- addition reaction MoO2Br2 + CH4 → Mo(CH3O)(OH)Br2 in the gas phase: PBE0-D3(BJ)//ωB97X-D3(BJ) (remark: not checked against measurements) singlet TS enthalpy relative to isolated reactants (T = 298 K) 318.0 kJ/mol
- a Si dangling bond (backed by one Ge, one O and one Si) near the interface of HfO2/SiO2 on Si0.75Ge0.25(001) strained to Si, 0.6 Å into the Si0.75Ge0.25 from interface 1, the upper (001) face of Si0.75Ge0.25 against SiO2, total charge 0, reaction: Si• + H2 → Si-H + H: HSE06 hybrid DFT (remark: one path at one site in one model; the released atom ends up bonded, not free; this method missed its lab check) ΔEIS vs. DB⁰ + H2(g) 0.15 eV, energy of the transition state with respect to the neutral dangling bond plus free H2 1.01 eV, formation energy of the final state from the neutral dangling bond and gas-phase H2 0.16 eV, reaction energy at infinite separation of reactants and products 1.02 eV
- a-InGaZnO4 functionalized with OH at 6.9 groups/nm², Cl atom (bonded to Zn, and to Zn of the surface) of intact adsorbed ZnCl2, coverage 0.86 per nm²: r2SCAN+rVV10 (remark: one small patch, and a learned potential made the glass; the surface is metastable, as it has a lower form; a bond of the surface opens) d_Cl-Zn 2.27 Å, d(Cl–Zn_surf) 2.38 Å, vertical distance above the highest heavy atom of the adsorbate-free surface 0.6 Å
- B20 RuSi, chlorine interstitial: HSE06 hybrid DFT (remark: a lower state may be missing; this method missed its lab check) most positive stable charge 1 e, lowest charge state that is stable 0.00 e
- Br-covered Pt(111) (0.9 Br atoms per nm² on the terrace), etch step *Pt + *Br → PtBr(g) (the Pt is an adatom, and takes Br from the terrace), 1.07 nm² cell: transition-state theory on r2SCAN+rVV10 (remark: not checked against measurements; another form of the site takes a further ligand with no barrier; its electronic state is in doubt; the products lie above the transition state; the saddle may be that of another motion) log10(k [s⁻¹]) of the activated step at 25 °C 7.9, log10(k [s⁻¹]) of the activated step at 250 °C 10.0, log10(k [s⁻¹]) of the activated step at 600 °C 11.1
- β-Si3N4(0001) with 6.0 OH and 6.0 NH per nm², reaction O-[C3H9Si]* + HfCl4 → O-HfCl3* + [C3H9Si]Cl at a full inhibitor layer of (dimethylamino)trimethylsilane (bound by SiMe3(NMe2) + H* → SiC3H9* + C2H7N; 2.0 per nm²), 1.50 nm² cell, gas at 10 Pa: transition-state theory on ωB97M-V//r2SCAN+rVV10 (remark: not checked against measurements; the slab has a lower form; with estimated vibrations) log10(k/s⁻¹) from the adsorbed state at 250 °C -3.7
- surface dissociation step HCHO* + * → HCO* + H* on Al/Ir-terminated IrAl(110): RPBE//rev-vdW-DF2 (remark: not checked against measurements) ΔEr (each adsorbed species calculated separately) -0.69 eV
- the reaction SiH3SiH* → SiH3* + SiH* on Ni-terminated δ-Ni2Si(100) (axes b < a < c): rev-vdW-DF2 length of the breaking Si-Si bond at the TS 3.02 Å, ν‡ (magnitude of the imaginary frequency, fixed slab) 94 cm^-1, net Bader charge of the adsorbate at the transition state 0.34 e, zero-point vibrational energy correction to the forward reaction barrier 0.04 eV